[r2SCAN meta-GGA] Zr2GePS2 (#115): E_f = -1.36 eV/atom
[r2SCAN meta-GGA] ZnMo2O4 (#15): density = 6.80 g/cm³, formation energy with respect to competing phases = 157 meV atom⁻¹, cohesive energy of the solid = 5.14 eV/atom
[r2SCAN meta-GGA] KTa3O8 (Cmcm): net spin moment = 0.00 μB per atom
[HSE06 hybrid DFT] Zn5Al18O32 (R3m): E_f = -2.88 eV/atom
[HSEsol] BaPbSe2 (#15): net spin moment = 0.00 μB per atom
[r2SCAN meta-GGA] MgZn3Se4 (#215), (110) slab: surface energy γ = 0.45 J/m2
[r²SCAN+rVV10] OsTe2 (#205): density = 11.17 g/cm³, formation energy with respect to competing phases = 5 meV atom⁻¹, cohesive energy of the solid = 4.62 eV/atom
[HSE06 hybrid DFT] AlTaO4 (#12): computed smallest valence-to-conduction band separation at the same k-point = 6.09 eV
[r2SCAN meta-GGA] RbZr4O2N3 (#164): G-modulus = 107 GPa, E-modulus = 266 GPa
[r²SCAN+rVV10] CaDy2O4 (#227): density = 6.50 g/cm³, formation energy with respect to competing phases = 71 meV atom⁻¹
[r2SCAN meta-GGA] CeHf2O6 (Pbcn), (110) surface: surface energy γ = 1.27 J/m2
[r²SCAN+rVV10] AcGe2 (#191), (10-10) slab: surface energy γ = 0.84 J/m2
[the study of doping limits (r²SCAN, against HSE06's band edges)] K8Bi7SbO24 (#146): E_C − E_F at the n-type doping limit = -1.38 eV
[HSE06 hybrid DFT] Li2Ba3(O2)4 (#15): volume per atom = 14.4 Å^3/atom
[HSE06+D3] Cs3AsSe4 (#62): computed smallest valence-to-conduction band separation at the same k-point = 2.55 eV, computed band gap in the presence of spin-orbit coupling = 2.52 eV, density = 4.53 g/cm³, formation energy with respect to competing phases = -42 meV atom⁻¹
[G₀W₀@r²SCAN (with r²SCAN's spin-orbit coupling added)] La3BiO2S4 (#11): computed minimum direct band gap (G0W0+SOC) = 2.88 eV, computed difference between the direct and fundamental band gaps (G0W0+SOC) = 0.16 eV
[r2SCAN meta-GGA] KCa2Ta3O10 (P21/c): density = 6.19 g/cm³, formation energy with respect to competing phases = 26 meV atom⁻¹, cohesive energy of the solid = 6.76 eV/atom
[HSE06 hybrid DFT] Cd2PdO4 (#91): computed E_gap = 2.48 eV
[r2SCAN meta-GGA] Mo3Ga2N (#213): net spin moment = 0.00 μB per atom
[r2SCAN meta-GGA] Y2Zn (Pnma), (201) surface: surface energy γ = 1.25 J/m2
[the study of a defect in DD-RSH-CAM (with r²SCAN+rVV10's lattice and size correction)] trigonal HfMo2O8 (#163), point defect V_O: anion vacancy donor level below the conduction band minimum (DD-RSH-CAM) = 0.74 eV
[r2SCAN meta-GGA] SrNb2O4 (Pmm2): G-modulus = 80 GPa, E-modulus = 206 GPa
[r2SCAN meta-GGA] LaPd2Sb2 (#129), (103) slab: surface energy γ = 0.83 J/m2
[r2SCAN meta-GGA] Ni3Pd2Au (#2): density = 12.16 g/cm³, formation energy with respect to competing phases = 52 meV atom⁻¹, cohesive energy of the solid = 4.25 eV/atom, D(E_F) = 0.73 per eV per atom
[r2SCAN meta-GGA] KNa3Mg4H12 (#204): E_f = -0.31 eV/atom
[DFT (PBEsol)] W4GaB4 (#71): volume per atom = 10.7 Å^3/atom
[GW (G₀W₀@r²SCAN)] Mg4As2O (#139), start: r²SCAN: computed E_gap = 2.40 eV
[r²SCAN, against HSE06's band edges] MgZnTeSe (#156), point defect H_i: E_C − E_D = 1.50 eV, acceptor level position above E_v = 0.69 eV, trap depth of the deepest defect level, relative to the nearest band edge = 0.69 eV, E_f(H_i⁺, E_F = E_VBM) = 1.21 eV
[r2SCAN meta-GGA] MgSc8In22TcS48 (R3): formation energy with respect to competing phases = 56 meV atom⁻¹
[r2SCAN meta-GGA] Li2Ba2(O2)3 (#2): bulk modulus = 65 GPa
[r²SCAN+rVV10] Na2AgSb (Cmcm): G-modulus = 17 GPa, E-modulus = 43 GPa
[PBE0] Al2PI2Br (#122): computed smallest valence-to-conduction band separation at the same k-point = 4.07 eV, density = 3.62 g/cm³, formation energy with respect to competing phases = 60 meV atom⁻¹